Simulation summary

Within GGA-PBEsol, UCs2O2Cl4 in C2/m (ε_biax = +3% in the (010) plane) is found to have an energy relative to the unstrained structure of 3.763 meV per atom and a mean in-plane stress σ_∥ (positive = tensile) of 0.667 GPa.
Al3In2Sc2N7 in Cm (-0.8% [010] uniaxial strain) was studied in CHGNet 0.3.0+D3(BJ) (machine-learned potential), where its energy relative to the unstrained structure equals 0.162 meV per atom and its longitudinal stress in uniaxial tension (+) or compression (−) equals -0.992 GPa.
Pu4SeS3 in Pm-3m (ε_biax = +0.8% in the (001) plane) was studied in GGA-PBEsol (remark: doubtful), where its energy relative to the unstrained structure equals 1.957 meV per atom.
Within PET-OMat-S (machine-learned potential), half-Heusler CuMgSb (ε_biax = -1.5% in the (001) plane) is found to have an energy relative to the unstrained structure of 3.138 meV per atom and a mean in-plane stress σ_∥ (positive = tensile) of -1.664 GPa.
Within r2SCAN+D3(BJ), C2H6N10O2 in P-1 (ε_biax = -2% in the (001) plane) is found to have an energy relative to the unstrained structure of 1.578 meV per atom and a mean in-plane stress σ_∥ (positive = tensile) of -1.562 GPa.
Within PET-MAD-S 1.6 (machine-learned potential), Cu7MgS5Se3 in P3m1 (ε_biax = +1% in the (0001) plane) is found to have an energy relative to the unstrained structure of 1.324 meV per atom and a mean in-plane stress σ_∥ (positive = tensile) of 1.113 GPa.
Zr2TiPd2Ni2As4 in Pm (+3% biaxial strain in the (001) plane, other dimensions held) was studied in r²SCAN, where its energy relative to the unstrained structure equals 25.89 meV per atom and its mean in-plane stress σ_∥ (positive = tensile) equals 7.834 GPa.
anti-CdCl2-type Cs2O (ε_biax = -1.5% in the (0001) plane) was studied in GGA-PBEsol, where its energy relative to the unstrained structure equals 1.536 meV per atom and its mean in-plane stress σ_∥ (positive = tensile) equals -0.452 GPa.
BiSc8SbTe6 in Fmm2 (+2% [010] uniaxial strain) was studied in SevenNet-0 (machine-learned potential), where its energy relative to the unstrained structure equals 1.881 meV per atom and its longitudinal stress in uniaxial tension (+) or compression (−) equals 1.180 GPa.
Co3AlRu3 in R3m (-2.4% [0001] uniaxial strain) was studied in SevenNet-0 (machine-learned potential) (remark: not the ground state), where its energy relative to the unstrained structure equals 5.315 meV per atom and its longitudinal stress in uniaxial tension (+) or compression (−) equals -5.440 GPa.
Within EAM (force field), TiTa4Fe5 in P4/mmm (-1.2% biaxial strain in the (001) plane) is found to have an energy relative to the unstrained structure of 1.105 meV per atom and a mean in-plane stress σ_∥ (positive = tensile) of -1.004 GPa.
Within SevenNet-l3i5 (machine-learned potential), Ta2TiMoSi4 in Pmm2 (+1% uniaxial strain along [010], other dimensions held) is found to have an energy relative to the unstrained structure of 1.238 meV per atom and a longitudinal stress in uniaxial tension (+) or compression (−) of 2.498 GPa.
Within MACE-MPA-0 (machine-learned potential), VNaCs2I6 in P-3m1 (shear strain of +4.5% between the [1-100] and [0001] directions) is found to have an energy relative to the unstrained structure of 0.824 meV per atom and a τ of 0.122 GPa.
Pt18Fe4CrV in I4/mmm (ε_biax = -0.8% in the (001) plane) was studied in PET-OMat-S (machine-learned potential) (remark: not the ground state), where its energy relative to the unstrained structure equals 1.423 meV per atom and its mean in-plane stress σ_∥ (positive = tensile) equals -1.950 GPa.
Within SevenNet-0 (machine-learned potential), Cd2SrAs2 in P-3m1 (+1.6% [0001] uniaxial strain) is found to have an energy relative to the unstrained structure of 0.908 meV per atom and a longitudinal stress in uniaxial tension (+) or compression (−) of 0.683 GPa.
Ag7Cu in Fm-3m (ε_biax = -1% in the (100) plane) was studied in GFN1-xTB (tight binding), where its energy relative to the unstrained structure equals 1.255 meV per atom and its mean in-plane stress σ_∥ (positive = tensile) equals -1.152 GPa.
Within SevenNet-0 (machine-learned potential), LaLuO3 in Pnma (-3.6% biaxial strain in the (100) plane, other dimensions held) is found to have an energy relative to the unstrained structure of 39.49 meV per atom and a mean in-plane stress σ_∥ (positive = tensile) of -12.77 GPa.
TeSe3O in P1 (+3% [010] uniaxial strain) was studied in GGA-PBEsol, where its energy relative to the unstrained structure equals 1.978 meV per atom and its longitudinal stress in uniaxial tension (+) or compression (−) equals 0.941 GPa.
Within CHGNet 0.3.0 (machine-learned potential), ZrAl3-type Pd3Mn (ε_biax = -1% in the (100) plane) is found to have an energy relative to the unstrained structure of 0.619 meV per atom and a mean in-plane stress σ_∥ (positive = tensile) of -0.618 GPa.
HgK2SiTe4 in I-42m (+1.5% [001] uniaxial strain) was studied in GGA-PBEsol, where its energy relative to the unstrained structure equals 1.015 meV per atom and its longitudinal stress in uniaxial tension (+) or compression (−) equals 0.695 GPa.
Within SevenNet-0 (machine-learned potential), rhombohedral FeLaO3 (-1% [11-20] uniaxial strain) (remark: doubtful) is found to have an energy relative to the unstrained structure of -0.477 meV per atom and a longitudinal stress in uniaxial tension (+) or compression (−) of -1.435 GPa.
Within PET-OMAD-S (machine-learned potential), double perovskite TaLa2NaO6 (ε_biax = -0.5% in the (001) plane) is found to have an energy relative to the unstrained structure of 0.363 meV per atom and a mean in-plane stress σ_∥ (positive = tensile) of -0.834 GPa.
CoHf6Se2 in P-62m (+2.4% [1-100] uniaxial strain) was studied in MACE-MPA-0 (machine-learned potential), where its energy relative to the unstrained structure equals 3.555 meV per atom and its longitudinal stress in uniaxial tension (+) or compression (−) equals 2.542 GPa.
Within rev-vdW-DF2, TiZrSrBaO6 in F-43m (+4.5% strain along the [001] axis, no transverse cell relaxation) is found to have an energy relative to the unstrained structure of 22.88 meV per atom and a longitudinal stress in uniaxial tension (+) or compression (−) of 10.96 GPa.
Hf5S6Te4 in P3m1 ((0001) in-plane biaxial strain of +2.25%, no out-of-plane cell relaxation) was studied in r2SCAN+D3(BJ), where its energy relative to the unstrained structure equals 9.732 meV per atom and its mean in-plane stress σ_∥ (positive = tensile) equals 2.846 GPa.
PbTl2HgBr4 in C2/m (ε_biax = -1.5% in the (100) plane) was studied in SevenNet-l3i5 (machine-learned potential) (remark: doubtful: it relaxed to a cell whose proportions differ from the given one's by over 8%), where its energy relative to the unstrained structure equals 0.619 meV per atom and its mean in-plane stress σ_∥ (positive = tensile) equals -0.178 GPa.
Within GGA-PBEsol, Ca3Ti2O7 in Cmc21 (+0.75% biaxial strain in the (001) plane) is found to have an energy relative to the unstrained structure of 1.052 meV per atom and a mean in-plane stress σ_∥ (positive = tensile) of 1.962 GPa.
Within SevenNet-l3i5 (machine-learned potential), Pd2LaCaAs2 in P-3m1 (ε_biax = -1.5% in the (0001) plane) is found to have an energy relative to the unstrained structure of 4.979 meV per atom and a mean in-plane stress σ_∥ (positive = tensile) of -2.408 GPa.
Within LDA, SnMg2S4 in I-42m (ε_biax = +2.4% in the (100) plane) is found to have an energy relative to the unstrained structure of 2.702 meV per atom and a mean in-plane stress σ_∥ (positive = tensile) of 0.716 GPa.
Within MACE-MPA-0+D3(BJ) (machine-learned potential), zinc-blende CdTe (shear strain of +3% between the [001] and [110] directions) is found to have an energy relative to the unstrained structure of 1.705 meV per atom and a τ of 0.518 GPa.
Within PET-OMat-S (machine-learned potential), Al4Co2TaTi in Pmm2 (ε_biax = +0.75% in the (010) plane) is found to have an energy relative to the unstrained structure of 1.165 meV per atom and a mean in-plane stress σ_∥ (positive = tensile) of 1.678 GPa.
Within GGA-PBEsol, brookite (TiO2) (shear strain of +2.25% between the [001] and [010] directions) is found to have an energy relative to the unstrained structure of 1.449 meV per atom and a τ of 1.939 GPa.